formula; symmetry; theory; ε(0)
CuPS4; C2/c; r²SCAN and r²SCAN+rVV10; 8.1
Zn2MgO3; Cc; r²SCAN; 7.6